crystal & space group & method & volume per atom [A^3/atom] \\
\hline
Y2Lu2S5O & C2 & DFT-r2SCAN & 22 \\